## zinc blende AlN with B on 8.33% of the cation sites and Y on 8.33% of the cation sites, stress-free, one quasi-random Al40B4Y4N48 cell
r²SCAN+rVV10 results
remark: not checked against measurements
total energy relative to the wurtzite structure: 51.6 meV per formula unit

## COH adsorbed on Rh(100)
RPBE//rev-vdW-DF2 results
remark: the same calculation in rev-vdW-DF2 missed its lab check
formation energy referenced to gas-phase CH4, H2O and H2: 1.42 eV

## amorphous form of InGaZnO4, Ga atom (bonded to 4 O; 3.27 Å from the defect) at an O vacancy with one H 2.2 Å away (charge -1; as H on metal; the missing O was bonded to 1 Ga and 2 Zn; the metals nearest to the vacant site are Zn at 1.6 Å, Ga at 1.7 Å, Zn at 1.7 Å, Zn at 2.7 Å and Zn at 3.3 Å)
DFT (r2SCAN) results
remark: such values missed their lab check; a learned potential made the glass; it may ionize in a larger cell; metals trap two of the electrons, and in HSE06 such forms are almost never as stable as charge +1
⁷¹Ga quadrupolar coupling constant C_Q: 15.7 MHz
quadrupolar asymmetry parameter η_Q: 0.41

## RhAl (rhodium aluminide) in Pm-3m, in tension along [100], other stresses relaxed
DFT (r2SCAN) results
remark: past the first instability in r2SCAN
true stress σ at a tensile strain of 42.5%: 40.5 GPa
true stress σ at a tensile strain of 45%: 41.9 GPa
true stress σ at a tensile strain of 47.5%: 43.1 GPa
true stress σ at a tensile strain of 50%: 44.0 GPa
true stress σ at a tensile strain of 52.5%: 44.5 GPa
true stress σ at a tensile strain of 55%: 44.8 GPa

## non-crystalline In-Ga oxide of metal composition In:Ga = 1:2, O atom (bonded to 2 In and 1 Ga at 1.84 to 2.29 Å), defect-free, quenched sample 8
r²SCAN with semicore states results
remark: such values missed their lab check; a learned potential made the glass
¹⁷O quadrupolar coupling constant C_Q: 5.38 MHz

## cubic diamond (carbon), H–Mg defect pair (H_i–Mg_C), charge 0, spin 1/2, about Cs symmetry, nucleus: C with 3 C at 1.46 to 1.53 Å and 1 Mg at 1.80 Å, with the most spin, mean of 2 alike
DD-PBE0 on HSE06 geometries results
isotropic HFCC for ¹³C: 39.7 MHz
dipolar ¹³C hyperfine coupling constant T (A∥ = a_iso + 2T): 38.1 MHz
N↑ − N↓ in the atom's Voronoi cell: 0.305 electrons

## HfF4(100), ligand transfer F* + Al(C2H5)3 → C2H5* + AlF(C2H5)2, which hands C2H5 to a top Hf atom (originally bonded to 6 F), 1.52 nm² cell
r²SCAN+rVV10 results
remark: this method missed its lab check on barriers; a higher saddle may lie on the way
E(TS) − E(adsorbed state): 0.26 eV
transition state energy with respect to the separated reactants: -1.52 eV
E_a,reverse relative to an intermediate: 0.52 eV
overall barrier including desorption (largest rise from any state to a later one): 2.13 eV

## Cl-terminated Si(100)-(2×1) (one Cl per dimer atom), one impact of a neutral 25 eV Cl atom, incident along the normal, on a line that passes 1.91 Å from Si 1.2 Å below the top and 0.14 Å from Si 2.5 Å below the top, slab at 0 K, depths below the host's highest atom, negative above it
r²SCAN molecular dynamics results
remark: one trajectory, not a mean
distance from the projectile to the nearest atom at 0.8 fs: 3.68 angstrom
distance from the projectile to the nearest atom at 6.1 fs: 3.26 angstrom
distance from the projectile to the nearest atom at 11.5 fs: 2.92 angstrom
distance from the projectile to the nearest atom at 16.9 fs: 2.69 angstrom
distance from the projectile to the nearest atom at 22.4 fs: 2.60 angstrom
distance from the projectile to the nearest atom at 27.9 fs: 2.67 angstrom

## Zn and Si co-doped wurtzite AlN (16.7% and 16.7% of cation sites, respectively), (0001) film at 0% biaxial strain, one quasi-random Al32Zn8Si8N48 cell, uniform polarization reversal through the layered hexagonal structure
DFT (LDA) results
remark: the same calculation in r2SCAN+rVV10 missed its lab check; real films switch at far lower fields
theoretical intrinsic coercivity from the steepest slope of the polarization-reversal path, forward: 40.0 MV/cm
intrinsic coercive field for backward switching, from the steepest slope of the energy path: 40.4 MV/cm

## rhombohedral perovskite lanthanum aluminate, H–Hf defect pair (H_i–Hf_Al), charge 0, atom: Hf with 1 H at 1.88 Å and 6 O at 2.02 to 2.10 Å, part of the defect
r²SCAN ΔSCF results
remark: such values missed their lab check, which had only other elements; the frozen core may make Hf's shifts 10 to 20% too large
Hf 4f BE shift referenced to the hafnium-on-aluminum defect with charge +1: -0.44 eV
initial-state term of ΔE_B(Hf 4f) (reference: Hf on the Al site, defect charge +1): -0.30 eV
final-state contribution to the Hf 4f core-level shift relative to Hf on the Al site in charge state +1: -0.14 eV

## SiH3CH3 on EtCp-covered Ni/Si-terminated NiSi(111) (1.9 EtCp per nm²), 1.54 nm² cell
RPBE//rev-vdW-DF2 results
remark: the same calculation in rev-vdW-DF2 missed its lab check on clean surfaces; the clean surface's cell may differ in width; it binds differently on the clean surface
E_ads − E_ads(clean surface), positive if weaker: 0.28 eV

## reaction Ti(N(CH3)2)3(Cp)* → Ti(cyclo[CCHCHCHCH])(N(CH3)2)3* + H* on Si-terminated C54-TiSi2(111) precovered with 7.7 CH3 per nm², 1.82 nm² cell
harmonic transition-state theory on r²SCAN+rVV10//rev-vdW-DF2 results
remark: the same calculation in rev-vdW-DF2 missed its lab check on clean surfaces' barriers; the surface itself rearranges; an adsorbed state may be short-lived; the barrier may be too high, as the path starts above the reactants' lowest state; the layer rearranges into a higher form than its reference, and a lower one may exist; may be too fast, as any rise to the separated fragments isn't counted
200 °C forward rate constant, log10(k/s⁻¹): -18.2
300 °C forward rate constant, log10(k/s⁻¹): -13.2
400 °C forward rate constant, log10(k/s⁻¹): -9.7

## germanium-I, O–S defect pair (O_i–S_Ge), at the measured lattice, charge +1, Cs symmetry, atom: the defect's S, with 4 Ge and 1 O as neighbours
DFT (r2SCAN) results
remark: the cell may be too small
highest single-atom vibrational wavenumber with all other atoms frozen: 294 cm^-1
Einstein wavenumber along the intermediate principal axis (all other atoms fixed): 190 cm^-1
Einstein-oscillator wavenumber ν̃_E for one atom vibrating along its axis of smallest force constant in an otherwise rigid lattice: 165 cm^-1

## zinc-blende gallium arsenide in F-43m, Au incorporated on the Ga sublattice (Au_Ga), net spin 1 μB at charge -1 and 0 μB at charge -2
DD-r²SCAN results
remark: such barriers missed their lab check, and real ones can be far lower
classical barrier to electron trapping by the defect in charge state -1, from configuration-coordinate curves: 0.49 eV
E_b (Marcus), electron capture, q = -1: 0.47 eV
Marcus hole-capture barrier, q = -2: 0.95 eV

## 2H-molybdenum ditelluride in P63/mmc, Ca incorporated on the Mo sublattice (Ca_Mo), in the growth that favours it most, with chemical potentials relative to the elements of -3.83 eV for Ca and -0.92 eV for Mo
r²SCAN+rVV10 with HSE06 band edges results
remark: not checked against measurements
formation energy at the VBM for charge state 0: 3.89 eV
formation energy at the VBM for charge state -1: 4.07 eV
formation energy at the VBM for charge state -2: 4.93 eV
formation energy for E_F in the middle of the band gap: 3.48 eV

## complex of one nitrogen vacancy and 2 hydrogen atoms near the interface of Si3N4 on the polar surfaces of Al0.25Ga0.75N, 1.4 Å into the Al0.25Ga0.75N from interface 1, the metal face, (0001), of Al0.25Ga0.75N against Si3N4
DFT (r2SCAN) results
remark: one site in one model; its depth differs with its charge; this method missed its lab check
N–H separation at charge state +1: 1.032 angstrom
harmonic N-H stretching-mode wavenumber (q = +1): 3179 cm^-1
anharmonic nitrogen-hydrogen stretching wavenumber, charge +1: 2943 cm^-1
harmonic ν̃(N–D) for defect charge +1: 2323 cm^-1
anharmonic N-deuterium stretching vibrational frequency in the +1 charge state: 2197 cm^-1

## otherwise clean InN(11-20), reaction H2(g) + CH3* → H* + CH4(g) (exchange with a surface group; the molecule's H atom bonds to the surface group's C atom, and the rest of the molecule stays on the surface) at a surface In atom, a neighbouring N bears H, 1.40 nm² cell
transition-state theory on RPBE//r²SCAN+rVV10 results
remark: not checked against measurements
log10(rate/s⁻¹) per free site from the gas at 1 Torr, 400 °C: -7.3
log10(rate/s⁻¹) per free site from the gas at 1 Torr, 550 °C: -5.4
log10(rate/s⁻¹) per free site from the gas at 1 Torr, 700 °C: -4.0

## fluorinated anatase TiO2(101), with 10.3 F per nm², reaction Ti* + 4 F* + SiH4(g) → Ti vacancy + TiHF3(g) + SiH3F(g) at a top Ti atom (originally bonded to 4 O and 2 F), 1.16 nm² cell
RPBE//r²SCAN+rVV10 results
remark: r2SCAN+rVV10 missed its lab check on which materials etch
overall ΔE per removed atom: 2.11 eV

## a-In–Ga–Zn–O with cation ratio In:Ga:Zn = 3:1:1, O atom (neighbours In at 2.06 Å (which has 5 O), In at 2.12 Å (6 O), In at 2.17 Å (7 O)), defect-free, quenched sample 7, 1 eV broadening, energy scale calibrated to ZnO's measured peak
r²SCAN with half a core hole results
remark: not checked against measurements; a learned potential made the glass
O K-edge XAS peak cross-section (1st of 2 peaks): 1.34 Mb
cross section at the 2nd of 2 maxima in the O K-edge NEXAFS: 0.80 Mb

## β-Si3N4(0001) with 6.0 NH2 and 6.0 NH per nm², band of the Si-N stretch of NH2 bonded to Si (the lower in wavenumber of 2 such; one mode per cell) at the reacting site after the step N-HfCl(NH2)2* + NH3 → N-Hf(NH2)3* + HCl (earlier: HfCl4 binds at N-H and loses Cl as HCl, then NH3 replaces the grafted group's Cl with NH2, releasing HCl (twice)), 1.5 nm² cell
r²SCAN+rVV10 results
remark: not checked against measurements; the product may have lower forms; less sure, as it couples to atoms that were held
infrared intensity per cell for polarization perpendicular to the surface: 5.9 km/mol

## a-In–Ga–Zn–O with cation ratio In:Ga:Zn = 1:1:2, O atom (bonded to 2 In, 1 Ga and 1 Zn; 2.86 Å from the defect) at an O vacancy (charge +2; the missing O was bonded to 2 In and 2 Zn; nearest metals Zn at 2.3 Å, In at 2.3 Å, In at 2.4 Å, Zn at 2.9 Å and Zn at 3.2 Å)
HSE06 on r²SCAN geometries results
remark: such values missed their lab check; a learned potential made the glass; includes a lasting rearrangement of the glass
¹⁷O quadrupolar coupling constant C_Q: 2.66 MHz

## ZnTe (F-43m) with I on 1.56% of the Te sites (2.8×10²⁰ cm⁻³), periodic array of neutral dopants, at the undoped r2SCAN+rVV10 lattice, no spin-orbit coupling
TASK on r²SCAN geometries results
remark: not checked against measurements
energy of the L-point electron valley measured from the conduction-band edge, without doping: 0.262 eV
doping shift ΔE_L − ΔE_c of the CB valley at L relative to the band edge: 0.007 eV

## bare (110) surface of RuO2, ordered monolayer of the sulfonic acid C12H26O3S (R-SO3H → RSO3* + H*, R = dodecyl, H* on a surface anion), 5.1 molecules per nm², 2 per cell
BEEF-vdW on rev-vdW-DF2 geometries results
remark: not checked against measurements; r2SCAN+rVV10's magnetism here may be an artefact
work function of the surface without the monolayer: 5.78 eV

## third transition state in the aqueous cleavage of the Si-Si bond of SiF3-SiF3 (a cluster model of silicon) by water, 3 further explicit waters, in pure water, associative path; at this point: Si-Si breaks
ωB97M-V/SMD//B3LYP-D4 results
Si-Si WBO (bond to leaving group): 0.20
central Si atomic charge (IAO): 2.03 e
IAO charge q(Si) of the leaving atom: 1.06 e

## ZnF2(110) with a single ZnF2 unit added, reaction Zn* + F* + H(Me2amd)(g) → Zn(Me2amd)* + HF(g) (Me2amd = N,N'-dimethylacetamidinate) at the added Zn atom (originally bonded to 5 F), 1.65 nm² cell
ωB97M-V//r²SCAN+rVV10 results
remark: not checked against measurements
ΔE_rxn for the ligand-uptake step: -0.60 eV

## gaseous Ti(NMe2)(OH)3, name: (dimethylamido)trihydroxotitanium
G0W0@ωB97X-D3(BJ)//ωB97X-D3(BJ) results
remark: not checked against measurements
E_B of occupied level 7 (numbered from the HOMO, degenerate levels grouped): 12.3 eV
E_B of occupied level 8 (numbered from the HOMO, degenerate levels grouped): 13.2 eV
E_B of occupied level 9 (numbered from the HOMO, degenerate levels grouped): 13.9 eV
E_B of occupied level 10 (numbered from the HOMO, degenerate levels grouped): 15.2 eV
E_B of occupied level 11 (numbered from the HOMO, degenerate levels grouped): 15.5 eV
E_B of occupied level 12 (numbered from the HOMO, degenerate levels grouped): 15.7 eV

## monoclinic gallium oxide, Mo incorporated on the Ga sublattice (Mo_Ga), charge +1, spin 1, on the Ga site with 6 O at a mean 2.00 Å, about C1 symmetry, nucleus: O with 2 Ga at 1.84 to 1.96 Å and 1 Mo at 2.03 Å, 2.03 Å from the atom with the most spin
r²SCAN on HSE06 geometries results
quadrupolar coupling constant χ of oxygen-17: 4.53 MHz
N↑ − N↓ in the atom's Voronoi cell: 0.099 electrons

## non-crystalline Ga-Zn oxide of metal composition Ga:Zn = 1:2, O atom (bonded to 2 Ga and 2 Zn at 1.87 to 2.25 Å), defect-free, quenched sample 7
r²SCAN with semicore states results
remark: such values missed their lab check; a learned potential made the glass
¹⁷O quadrupolar coupling constant C_Q: -3.99 MHz

## V_O–Cl complex near the m-HfO2(001)/a-SiO2 interface, 0.2 Å into the monoclinic HfO2 from interface 1
HISS results
remark: one site in one model; the defect moves or rebonds away from this site; includes a wider rearrangement of the stack; its depth differs with its charge; not checked against measurements
E_b(Cl) at constant q = +1 (vs. free Cl atom, E_b > 0 means bound): 4.80 eV
E_b(Cl) at constant q = 0 (vs. free Cl atom, E_b > 0 means bound): 2.65 eV
E_b(Cl) at constant q = -1 (vs. free Cl atom, E_b > 0 means bound): 3.98 eV
binding energy (positive if bound) relative to a free Cl atom (Fermi level at the VBM of monoclinic HfO2): -2.27 eV
binding energy (positive if bound) relative to a free Cl atom (Fermi level at mid-gap of monoclinic HfO2): 0.98 eV
binding energy (positive if bound) relative to a free Cl atom (Fermi level at the CBM of monoclinic HfO2): 3.76 eV

## 4H-SiC in P63mc, Cl on C's site next to a vacancy of Si, on the hexagonal site of C and the quasi-cubic site of Si, net spin 2 μB at charge +1 and 1 μB at charge 0
DFT (r2SCAN) results
remark: the spin is unsure; from an extrapolated curve; such barriers missed their lab check, and real ones can be far lower
classical barrier to electron trapping by the defect in charge state +1, from configuration-coordinate curves: 1.51 eV

## low-k OSG Si-O scission by HF with HCl (aqueous, cluster model Si(CH3)(OH)2-OSi(OH)3), 3 further explicit waters, etchant at 1 mol/L, its parts already together, associative path
PBE0-D3(BJ)/SMD//B3LYP-D4 results
remark: this method missed its lab check; in ωB97M-V/SMD it lies below a neighboring minimum, so is no barrier from that side
G_rel of the 3rd TS (Si–O bond scission with H transfer, T = 25 °C, zero at isolated reactants): 40.8 kJ mol⁻¹

## Ru (ruthenium) in P63/mmc, interstitial-substitutional C-S pair (S on the Ru site), 96-site supercell
DFT (r2SCAN) results
distance between the carbon and sulfur atoms in the most energetically favorable arrangement found: 1.77 angstrom